Simulation summary

According to r2SCAN, CaRhSi2 (space group Pnma, no. 62) has an average Bader volume per Ca atom of 13.2 Å3, an average Bader volume per Rh atom of 21.2 Å3 and an average Bader volume per Si atom of 18.7 Å3.
According to r2SCAN, SrMg2Ag (space group Cmcm, no. 63) has an average Bader volume per Sr atom of 22.8 Å3, an average Bader volume per Mg atom of 18.1 Å3 and an average Bader volume per Ag atom of 49.2 Å3.
At the r2SCAN+rVV10 level, K3Gd(C2O4)3·3H2O (space group P-1, no. 2) shows an average Bader volume per K atom of 19.5 Å3, an average Bader volume per Gd atom of 13.7 Å3, an average Bader volume per H atom of 1.9 Å3, an average Bader volume per C atom of 4.9 Å3 and an average Bader volume per O atom of 16.4 Å3.
According to r2SCAN, LaAg4In (space group F-43m, no. 216) has an average Bader volume per La atom of 22.1 Å3, an average Bader volume per Ag atom of 19.8 Å3 and an average Bader volume per In atom of 25.6 Å3.
At the r2SCAN+rVV10 level, LaYTe3 (space group Pnma, no. 62) shows an average Bader volume per La atom of 22.9 Å3, an average Bader volume per Y atom of 16.7 Å3 and an average Bader volume per Te atom of 40.6 Å3.
At the r2SCAN level, YPt7Si2 (space group I4/mmm, no. 139) shows an average Bader volume per Y atom of 12.1 Å3, an average Bader volume per Pt atom of 19.2 Å3 and an average Bader volume per Si atom of 7.6 Å3.
According to r2SCAN, Ho2Co7B3 (space group P6/mmm, no. 191) has an average Bader volume per Ho atom of 14.1 Å3, an average Bader volume per Co atom of 11.9 Å3 and an average Bader volume per B atom of 8.3 Å3.
At the r2SCAN level, Na6Cd7S10 (space group Cm, no. 8) shows an average Bader volume per Na atom of 9.8 Å3, an average Bader volume per Cd atom of 20.6 Å3 and an average Bader volume per S atom of 33.9 Å3.
At the r2SCAN+rVV10 level, Hg2CdF8 (space group P-1) shows an average Bader volume per Hg atom of 16.0 Å3, an average Bader volume per Cd atom of 13.9 Å3 and an average Bader volume per F atom of 14.1 Å3.
According to r2SCAN, AcInIO6 (space group P312, no. 149) has an average Bader volume per In atom of 11.8 Å3, an average Bader volume per Ac atom of 23.3 Å3, an average Bader volume per I atom of 11.0 Å3 and an average Bader volume per O atom of 15.7 Å3.
At the r2SCAN+rVV10 level, GePO3F (space group P21/c, no. 14) shows an average Bader volume per Ge atom of 20.7 Å3, an average Bader volume per P atom of 2.7 Å3, an average Bader volume per O atom of 14.9 Å3 and an average Bader volume per F atom of 16.1 Å3.
According to r2SCAN+rVV10, LiBaP (space group P-6m2, no. 187) has an average Bader volume per Li atom of 3.9 Å3, an average Bader volume per Ba atom of 29.6 Å3 and an average Bader volume per P atom of 41.8 Å3.
According to r2SCAN, Hf2CS (space group R3m, no. 160) has an average Bader volume per Hf atom of 12.6 Å3, an average Bader volume per C atom of 14.0 Å3 and an average Bader volume per S atom of 20.2 Å3.
According to r2SCAN, La2Pd15Au2 (space group R-3m, no. 166) has an average Bader volume per La atom of 20.7 Å3, an average Bader volume per Pd atom of 16.7 Å3 and an average Bader volume per Au atom of 18.9 Å3.
At the r2SCAN+rVV10 level, C13H17ClN4O4 (space group P21, no. 4) shows an average Bader volume per C atom of 7.5 Å3, an average Bader volume per H atom of 5.7 Å3, an average Bader volume per O atom of 15.9 Å3, an average Bader volume per N atom of 12.4 Å3 and an average Bader volume per Cl atom of 31.0 Å3.
At the r2SCAN level, Y2CoRh (space group Amm2, no. 38) shows an average Bader volume per Y atom of 16.7 Å3, an average Bader volume per Co atom of 23.6 Å3 and an average Bader volume per Rh atom of 28.0 Å3.